We ran ωB97X-D3(BJ) on gaseous RuCl3(NH2) (name: amidotrichlororuthenium) and found that its shortest Ru-Cl distance (center to ligand) is 2.186 Å, its longest Ru-Cl distance (center to ligand) is 2.230 Å, its Ru-N distance is 1.792 Å, its smallest Cl-Ru-Cl angle is 98 degrees, its largest Cl-Ru-Cl angle is 125 degrees and its smallest Cl-Ru-N angle is 92 degrees.